(100)-oriented Si slab with a 2×1 reconstruction and every dimer atom singly terminated by F, one impact of a neutral 35 eV Ar atom, θin = 0°, aimed 0.1 Å from the topmost atom, here F, along a line 0.11 Å from F 1.5 Å above the top and 0.60 Å from Si in the top level, surface at 0 K; r2SCAN+rVV10 on r2SCAN geometries (remark: not checked against measurements; a longer run might end differently; one trajectory, not a mean); net energy change of the relaxed slab plus any departed species at rest, relative to the pristine slab and the free projectile: 3.24 eV
α-quartz SiO₂(0001), 9.7 geminal silanols/nm², after OH → F exchange of 6.3 per nm², one impact of a neutral 25 eV Ar atom, normal incidence, impact line 0.42 Å from a top F atom and 1.70 Å from a H atom 0.1 Å below the top, slab at 0 K; r2SCAN+rVV10 on r2SCAN geometries (remark: not checked against measurements; one trajectory, not a mean); net energy change of the relaxed slab plus any departed species at rest, relative to the pristine slab and the free projectile: 3.81 eV